Calculated properties

When a sheet of La2GeI2 [R-3m] (3 layers) is calculated with HSE06, the EA is 4.4 eV. When a freestanding sheet of HfS3Se3Sn2 [R3] (2 layers) is calculated with r²SCAN+D3(BJ)-ATM (remark: doubtful), the EA is 5.6 eV. We ran PBEsol+D3(BJ) on a freestanding sheet of ordered Sn0.5Ge0.5SSe [Cm] (1 layer) (remark: doubtful) and found that its EA is 5.4 eV. When a (11-20) slab of SrZnBiH (strontium zinc bismuth hydride) [P3m1] (11.2 Å film) is calculated with PBEsol, the EA is 3.2 eV. When a (010) slab of Ba2Se3 (barium selenide) [Cmc2_1] (4.4 Å film) is calculated with r2SCAN, the EA is 2.6 eV. When the (010) surface of Ga4BNP4 [Cm] (5.4 Å film) is calculated with PBEsol, the EA is 5.1 eV. We ran PBEsol on a (100) slab of BaGeLi2O4 [I-42m] (8.1 Å film) and found that its EA is 3.0 eV. When a freestanding sheet of ReTe2 (rhenium telluride) [P-1] (2 layers) is calculated with HSE06+D3, the EA is 3.6 eV. We ran PBEsol on a (010) slab of Ba2GeO2S2 [P2_1/m] (6.1 Å film) and found that its EA is 2.2 eV. When a (100) slab of BeCdSe2 (beryllium cadmium selenide) [Pna2_1] (13.5 Å film) is calculated with HSE12s, the EA is 3.5 eV. When a (110) slab of GaAl2P3 (gallium aluminum phosphide) [Cmc2_1] (7.6 Å film) is calculated with r2SCAN, the EA is 3.7 eV. We ran HSE06+D3 on a sheet of NbSe2Cl2 [P-1] (2 layers) and found that its EA is 3.8 eV. We ran r2SCAN on the (010) surface of CaIrO4 [P21/c] (5.1 Å film) and found that its EA is 5.3 eV. We ran rev-vdW-DF2 on a freestanding sheet of Sb6SeTe8 [C2/m] (1 layer) and found that its EA is 4.4 eV. We ran r²SCAN+D3(BJ)-ATM on a (10-11) slab of Ce2N2Se [P-3m1] (6.1 Å film) and found that its EA is 1.8 eV. We ran rev-vdW-DF2 on a (100) slab of AgSSb [Pnma] (18.5 Å film) and found that its EA is 4.6 eV. We ran SCAN+rVV10 on the (100) surface of ScSbTe [I4/mmm] (4.1 Å film) and found that its EA is 4.3 eV. We ran LDA on a (100) slab of BaAl2Te4 (barium aluminum telluride) [P4/nbm] (16.9 Å film) and found that its EA is 4.0 eV. When a sheet of ScInS3 [P21/m] (1 layer) is calculated with rVV10, the EA is 4.9 eV. We ran HISS on a (11-20) slab of Sc6ReO12 (scandium rhenium oxide) [R-3] (9.2 Å film) and found that its EA is 1.7 eV. When a (001) slab of LaCrS3 (lanthanum chromium sulfide) [Pnma] (19.4 Å film) is calculated with HISS, the EA is 4.0 eV. When a (11-20) slab of YGaSe2 (yttrium gallium selenide) [R-3m] (6.0 Å film) is calculated with BEEF-vdW, the EA is 3.8 eV. We ran vdW-DF-cx on a (110) slab of InCu3O2 (indium copper oxide) [Cmce] (4.6 Å film) and found that its EA is 3.5 eV. When a (110) slab of cubic Ca2Sn (10.6 Å film) is calculated with PBEsol, the EA is 3.0 eV.